Si3GeS4Se4 [P1] was studied in HSE06 hybrid DFT, where its mean distance from Si to its 4 nearest neighbours equals 2.210 Å.